Computed values

Q: What does r2SCAN with HSE06 band edges give for phosphorus at the oxygen position in Aurivillius-phase SrBi<sub>2</sub>Ta<sub>2</sub>O<sub>9</sub> (Cmc2<sub>1</sub>) (substitutional 8b site bonded to 1 Ta, mean bond length at the site 1.89 Å, chemical-potential limit that minimises the formation energy, μ_P − μ_P(elemental) = -3.95 eV, μ_O − μ_O(elemental) = -2.25 eV) (remark: an unsure finite-size correction; not checked against measurements)?
A: The E<sub>form</sub> at the VBM (q = +7) is -15.64 eV and the defect formation enthalpy with the Fermi energy at midgap is -2.46 eV.

Q: What does r2SCAN+rVV10 with HSE06 band edges give for nitrogen at the sulfur position in stibnite (Sb<sub>2</sub>S<sub>3</sub>) (4c Wyckoff site, 3-fold coordinated by antimony at 2.75 Å on average, optimal growth conditions for incorporation, nitrogen and sulfur chemical potentials of -1.03 and -0.53 eV relative to the pure elements) (remark: not checked against measurements)?
A: The E<sub>form</sub> at the VBM (q = +4) is 0.86 eV, the E<sub>form</sub> at the VBM (q = +3) is 1.51 eV, the E<sub>form</sub> at the VBM (q = +2) is 1.90 eV and the E<sub>form</sub> at the VBM (q = +1) is 2.76 eV.

Q: What does r2SCAN with HSE06 band edges give for interstitial Ta in InAl3As4 (P-43m) (an ordered alloy, in the growth that favours it most, with chemical potentials relative to the elements of -0.49 eV for Ta) (remark: a lower state may be missing; not checked against measurements)?
A: The E<sub>form</sub> at the VBM (q = +2) is 2.16 eV, the E<sub>form</sub> at the VBM (q = +1) is 3.27 eV, the E<sub>form</sub> at the VBM (q = 0) is 4.82 eV, the E<sub>form</sub> at the VBM (q = -1) is 6.85 eV and the defect formation enthalpy with the Fermi energy at midgap is 4.31 eV.

Task: estimate the r2SCAN with HSE06 band edges result for nickel at the aluminum position in luzonite-type Ga<sub>3</sub>AlAs<sub>4</sub> (ordered phase of the alloy, optimal growth conditions for incorporation, chemical potentials of -0.36 eV (Ni) and -1.02 eV (Al) relative to their elemental references) (remark: not checked against measurements).
Answer: E<sub>form</sub> at the VBM (q = +2) 2.06 eV, E<sub>form</sub> at the VBM (q = 0) 1.42 eV, E<sub>form</sub> at the VBM (q = -1) 2.01 eV, E<sub>form</sub> at the VBM (q = -2) 3.39 eV, E<sub>form</sub> at the VBM (q = -3) 5.32 eV and defect formation enthalpy with the Fermi energy at midgap 1.17 eV

Task: estimate the r2SCAN with HSE06 band edges result for rhodium at the scandium position in C-type Sc<sub>2</sub>O<sub>3</sub> (Wyckoff site 8a, coordination number 6 with O ligands, mean distance 2.12 Å, optimal growth conditions for this dopant, elemental-referenced chemical potentials 0 eV (Rh) and -7.41 eV (Sc)) (remark: not checked against measurements).
Answer: E<sub>form</sub> at the VBM (q = -3) 14.10 eV and defect formation enthalpy with the Fermi energy at midgap 0.22 eV